At the r2SCAN with HSE06 band edges level, a N-on-O substitution in BaMg<sub>3</sub>(CO<sub>3</sub>)<sub>4</sub> in R32 (Wyckoff position 9e at (0.59, 0, 0.5)) shows a donor level (+1/0) above E<sub>v</sub> of 0.19 eV, a donor level (+1/0) below E<sub>c</sub> of 6.63 eV, an acceptor level (0/-1) above E<sub>v</sub> of 2.60 eV and an acceptor level (0/-1) below E<sub>c</sub> of 4.22 eV.